Computed values

* alpha-Al2O3 in R-3c, interstitial Ir, charge +1: r2SCAN meta-GGA (remark: such values missed their lab check, which had only other elements) initial-state Al 2p binding-energy shift from the perfect crystal (one atom 3.1 Å from the defect's centre) 0.55 eV